| Formula | Symmetry | System | Method | Remark | top zone-centre optical mode [1/cm] |
|---|---|---|---|---|---|
| Sc₃Zn intermetallic | No. 221 | - | MACE-MPA-0 (machine-learned potential) | without LO-TO splitting | 211 |
| beryllium lead sulfide BePb₃S₄ | No. 215 | - | PET-MAD-S 1.6 (machine-learned potential) | without LO-TO splitting | 370 |
| HfNbSi₂C₄ | No. 156 | - | PET-OMat-S (machine-learned potential) | without LO-TO splitting | 762 |
| In₆GaAs₂Sb₅ | No. 160 | - | MACE-MPA-0 (machine-learned potential) | without LO-TO splitting | 209 |
| manganese cobalt silicide Mn₂CoSi | No. 139 | - | r2SCAN | doubtful; without LO-TO splitting | 349 |
| C4Cl3CoO4Pb | R3 | on the lattice of C4Cl3CoO4Sn | r2SCAN+D3(BJ) | without LO-TO splitting | 2172 |
| molybdenum tin selenide Mo₁₅Sn₂Se₁₉ | No. 167 | - | PBEsol | without LO-TO splitting | 316 |
| Ru6SiSb | P4/mmm | - | MACE-MPA-0 (machine-learned potential) | without LO-TO splitting | 222 |
| Fe₆CoNi₃ intermetallic | No. 99 | - | SevenNet-l3i5 (machine-learned potential) | without LO-TO splitting | 296 |
| Zr₃TiC₂Pb₂ | No. 156 | - | PBEsol | without LO-TO splitting | 588 |
| magnesium iridium carbide MgIr₂C₆ | No. 65 | - | MACE-MPA-0 (machine-learned potential) | without LO-TO splitting | 855 |
| C₁₀H₁₂N₂O₈S₂ | No. 2 | at 1.5 GPa | rVV10 | without LO-TO splitting | 3204 |